First-principles data

4H-carborundum, Te substituting for C (Te_{C}), 4H, C(k) site, neutral charge state
functional: r²SCAN + T-matrix
remark: not checked against measurements
phonon-scattering resonance frequency f_res: 4.0 THz